According to r²SCAN+rVV10, tetragonal Br₂Cl₄CuRb₂ (I4/mmm, #139) has a DOS effective mass m_d* of the conduction band of 1.4 m₀, a conduction-band effective DOS at room temperature of 4.3e+19 cm^-3, a spacing of the two lowest conduction bands in the spin channel of the CBM of 0.04 eV, an effective mass of a hole (m*_h) of 1.6 m₀, a hole DOS effective mass of 4.6 m₀ and a valence-band effective DOS at room temperature of 2.5e+20 cm^-3. According to r²SCAN+U, orthorhombic Cr₂F₂GeO₄ (Pnma, #62) has a DOS effective mass m_d* of the conduction band of 4.9 m₀, a conduction-band effective DOS at room temperature of 2.7e+20 cm^-3, a spacing of the two lowest conduction bands in the spin channel of the CBM of 0.00 eV, an effective mass of a hole (m*_h) of 19 m₀, a hole DOS effective mass of 23 m₀ and a valence-band effective DOS at room temperature of 2.8e+21 cm^-3. According to r²SCAN+rVV10, triclinic BeO₅Se₂ (P-1, #2) has a DOS effective mass m_d* of the conduction band of 2.8 m₀, a conduction-band effective DOS at room temperature of 1.1e+20 cm^-3, an energy separation to the next conduction band of 0.39 eV, an effective mass of a hole (m*_h) of 3.3 m₀, a hole DOS effective mass of 7.7 m₀ and a valence-band effective DOS at room temperature of 5.4e+20 cm^-3. At the r²SCAN+rVV10 level, monoclinic Cs₂NpS₆Y₂ (C2/m, #12) shows a DOS effective mass m_d* of the conduction band of 7.4 m₀, a conduction-band effective DOS at room temperature of 5e+20 cm^-3, a spacing of the two lowest conduction bands in the spin channel of the CBM of 0.00 eV, an effective mass of a hole (m*_h) of 7.6 m₀, a hole DOS effective mass of 8.6 m₀ and a valence-band effective DOS at room temperature of 6.3e+20 cm^-3. According to r²SCAN+rVV10, C10H10BiBr5N2 (P-1) has a DOS effective mass m_d* of the conduction band of 5.3 m₀, a conduction-band effective DOS at room temperature of 3e+20 cm^-3, an energy separation to the next conduction band of 0.24 eV, an effective mass of a hole (m*_h) of 14 m₀, a hole DOS effective mass of 9.0 m₀ and a valence-band effective DOS at room temperature of 6.8e+20 cm^-3. At the r²SCAN+rVV10 level, orthorhombic As₂GeK₂ (Ibam, #72) shows a DOS effective mass m_d* of the conduction band of 2.0 m₀, a conduction-band effective DOS at room temperature of 7.2e+19 cm^-3, an energy separation to the next conduction band of 0.21 eV, an effective mass of a hole (m*_h) of 1.2 m₀, a hole DOS effective mass of 1.7 m₀ and a valence-band effective DOS at room temperature of 5.7e+19 cm^-3. At the r²SCAN+rVV10 level, monoclinic CrP₂Se₇Tl (C2, #5) shows a DOS effective mass m_d* of the conduction band of 1.1 m₀, a conduction-band effective DOS at room temperature of 2.7e+19 cm^-3, a spacing of the two lowest conduction bands in the spin channel of the CBM of 0.05 eV, an effective mass of a hole (m*_h) of 2.3 m₀, a hole DOS effective mass of 3.5 m₀ and a valence-band effective DOS at room temperature of 1.7e+20 cm^-3. At the r²SCAN+U+rVV10 level, Rb2CoBr4 (Pnma) shows a DOS effective mass m_d* of the conduction band of 11 m₀, a conduction-band effective DOS at room temperature of 8.7e+20 cm^-3, a spacing of the two lowest conduction bands in the spin channel of the CBM of 0.00 eV, an effective mass of a hole (m*_h) of 5.3 m₀, a hole DOS effective mass of 6.4 m₀ and a valence-band effective DOS at room temperature of 4.1e+20 cm^-3. At the DFT (r2SCAN) level, rhombohedral K₄N₆O₁₂Ru (R-3, #148) shows a DOS effective mass m_d* of the conduction band of 14 m₀, a conduction-band effective DOS at room temperature of 1.3e+21 cm^-3, an energy separation to the next conduction band of 0.00 eV, a hole DOS effective mass of 31 m₀, a valence-band effective DOS at room temperature of 4.3e+21 cm^-3 and an energy separation between the two highest valence bands of 0.00 eV. According to DFT (r2SCAN), Nb3Sb3O13 (Cm) has a DOS effective mass m_d* of the conduction band of 6.4 m₀, a conduction-band effective DOS at room temperature of 4.1e+20 cm^-3, an energy separation to the next conduction band of 0.06 eV, an effective mass of a hole (m*_h) of 1.9 m₀, a hole DOS effective mass of 2.6 m₀ and a valence-band effective DOS at room temperature of 1.1e+20 cm^-3. At the r²SCAN+rVV10 level, orthorhombic FH (Cmcm, #63) shows a DOS effective mass m_d* of the conduction band of 0.59 m₀, a conduction-band effective DOS at room temperature of 1.1e+19 cm^-3, an energy separation to the next conduction band of 3.35 eV, an effective mass of a hole (m*_h) of 2.7 m₀, a hole DOS effective mass of 7.4 m₀ and a valence-band effective DOS at room temperature of 5.1e+20 cm^-3. According to DFT (r2SCAN), monoclinic Cs₃F₇Th (Cm, #8) has a DOS effective mass m_d* of the conduction band of 0.61 m₀, a conduction-band effective DOS at room temperature of 1.2e+19 cm^-3, an energy separation to the next conduction band of 0.94 eV, an effective mass of a hole (m*_h) of 30 m₀, a hole DOS effective mass of 19 m₀ and a valence-band effective DOS at room temperature of 2.2e+21 cm^-3.